{"compound": "rhombohedral Cd4S3Te", "space_group": "R3m, rhombohedral", "method": "r²SCAN", "volume [Å³/atom]": 27.6}
{"compound": "rhombohedral Hf2Ta2C3(11-20)", "space_group": "R3m, rhombohedral", "system": "6.4 Å film", "method": "PBEsol", "computed band gap [eV]": 0.00}
{"compound": "monoclinic magnesium oxalate", "space_group": "P21/c, monoclinic", "system": "V_{O}^0 (2-fold site), 28-atom cell, from the pure elements", "method": "AM05", "remark": "doubtful: it includes the strain energy of another functional's geometry", "formation energy [eV]": 4.83}
{"compound": "rhombohedral LiNi2IO6", "space_group": "R3, rhombohedral", "system": "I_{Li}^0, 40-atom cell", "method": "r²SCAN", "largest spin moment on one atom [μB]": 1.633}
{"compound": "monoclinic LuHOSe(010)", "space_group": "P21/m, monoclinic", "system": "3.9 Å film", "method": "r²SCAN", "ionization potential [eV]": 5.13}
{"compound": "monoclinic Ba2Sr4N3H3", "space_group": "C2/m, monoclinic", "method": "PBEsol", "transverse speed of sound in a polycrystal [km/s]": 2.270, "elastic Debye temperature [K]": 276.9}
{"compound": "Mn2FeGa", "system": "thin (110)-oriented layer, about 8 Å thick, with Al for the outermost Ga", "method": "PBEsol+DMFT", "largest lasting moment of a d shell in the paramagnet [μB]": 3.203, "largest instantaneous moment of a d shell [μB]": 3.426}
{"compound": "CuBiO2", "space_group": "C2/m", "system": "(010) surface, 9.0 Å film", "method": "r²SCAN", "electron affinity [eV]": 3.20}
{"compound": "tetragonal UGeTe", "space_group": "I4/mmm, tetragonal", "method": "PBEsol", "formation energy [eV/atom]": -0.45}
{"compound": "monoclinic CuZrBr6", "space_group": "C2, monoclinic", "system": "V_{Br}^0 (next to 1 Cu), 32-atom cell, from the pure elements", "method": "rVV10", "formation energy [eV]": 1.15}
{"compound": "6R-TaS2", "space_group": "R3m", "method": "BEEF-vdW", "density of states within about 0.4 eV of the Fermi level [states/eV per atom]": 0.529}
{"compound": "monoclinic TiSnPt2Se8", "space_group": "C2/m, monoclinic", "system": "Sn_{i}^0, 24-atom cell, from the pure elements", "method": "rev-vdW-DF2", "remark": "doubtful: it includes the strain energy of another functional's geometry", "formation energy [eV]": 0.56}